compound	space group	system	theory	remark	isotropic ²⁹Si hyperfine coupling a [MHz]	axial ²⁹Si hyperfine coupling b (A∥ = a + 2b) [MHz]
diamond cubic Si	Fd-3m	Au on Si's site next to interstitial Mn, charge +1, spin 3/2, about C3v symmetry, nucleus: Si with 3 Si at 2.35 to 2.37 Å, 1 Au at 2.50 Å and 1 Mn at 2.72 Å, 2.72 Å from the atom with the most spin, mean of 3 alike	r2SCAN on HSE06 geometries	may be spin-contaminated; sensitive to the k-mesh; the isotropic part lacks core polarization	23.8	7.10
4H-SiC	P63mc	Mo_i defect, 4H polytype, charge +2, spin 1, about Cs symmetry, nucleus: Si with 4 C at 1.88 to 1.89 Å, 3.66 Å from the atom with the most spin, mean of 2 alike	r2SCAN on HSE06 geometries	the ground state is unsure; the isotropic part lacks core polarization	-5.42	-0.78